Simulation summary

## CoNb2O6 (P42/mnm)
r²SCAN+U results
average Co Bader charge: 1.47 e
average Nb Bader charge: 2.91 e
average O Bader charge: -1.22 e

## YAl3C3 (P63/mmc)
r2SCAN meta-GGA results
average Y Bader charge: 1.83 e
average Al Bader charge: 2.34 e
average C Bader charge: -2.95 e

## CaSeO3 (Pnma)
r2SCAN meta-GGA results
average Ca Bader charge: 1.65 e
average Se Bader charge: 2.03 e
average O Bader charge: -1.23 e

## Ca2NiSbO6 (P21/m)
r²SCAN+U results
average Ca Bader charge: 1.61 e
average Ni Bader charge: 1.47 e
average Sb Bader charge: 3.06 e
average O Bader charge: -1.29 e

## Au13Ga5 (Pm)
r2SCAN meta-GGA results
average Au Bader charge: -0.26 e
average Ga Bader charge: 0.67 e

## BaPd5Si3 (Cmcm)
r2SCAN meta-GGA results
average Ba Bader charge: 1.32 e
average Pd Bader charge: -0.56 e
average Si Bader charge: 0.50 e

## CaIr2GaGe (P4/nmm)
r2SCAN meta-GGA results
average Ca Bader charge: 1.45 e
average Ir Bader charge: -1.15 e
average Ga Bader charge: 0.52 e
average Ge Bader charge: 0.33 e

## V2NiP3 (C2/m)
r2SCAN meta-GGA results
average V Bader charge: 1.21 e
average Ni Bader charge: 0.18 e
average P Bader charge: -0.86 e

## CoPt (Cmcm)
r2SCAN meta-GGA results
average Co Bader charge: 0.51 e
average Pt Bader charge: -0.51 e

## K2S2O8 (P-1)
r2SCAN meta-GGA results
average K Bader charge: 0.91 e
average S Bader charge: 3.96 e
average O Bader charge: -1.22 e

## FeNi5Zn2 (I4/mmm)
r2SCAN meta-GGA results
average Fe Bader charge: 0.52 e
average Ni Bader charge: -0.18 e
average Zn Bader charge: 0.20 e

## LiCuMgF6 (P42nm)
r2SCAN meta-GGA results
average Li Bader charge: 0.92 e
average Cu Bader charge: 1.78 e
average Mg Bader charge: 1.80 e
average F Bader charge: -0.75 e